Simulation summary

PBEsol ΔSCF on r2SCAN+rVV10 geometries gives an O atom (in C4H10O3P; bonded to P; accepting an H bond from O) of reacted BuPO3H2 (split into C4H10O3P (on Si) and H (on O)) on dried amorphous SiO2, with strained, exposed Si and 1.4 free OH per nm² (coverage 0.69 per nm²) (remark: not checked against measurements; one small patch, and a learned potential made the glass; the surface is metastable, as it has a lower form; other products may be lower) a core-level O 1s binding-energy shift (relative to O bonded to P in gaseous BuPO3H2) of 0.38 eV.

HSE06 ΔSCF on r2SCAN geometries predicts that an O atom (neighbours Ga at 1.86 Å (which has 4 O), Ga at 1.88 Å (4 O), Zn at 1.98 Å (4 O); 2.56 Å from the defect) at interstitial H (charge -1; as H on metal; nearest metals Ga at 1.6 Å, Ga at 2.1 Å, Zn at 3.3 Å, In at 3.3 Å and Ga at 3.3 Å) in amorphous InGaZnO4 (remark: not checked against measurements; a learned potential made the glass; usually not the lowest form at this charge; without the cell's charged background, about 0.2 eV higher per unit of positive charge) has an O 1s binding energy relative to the average for oxygen in the defect-free film of -0.26 eV.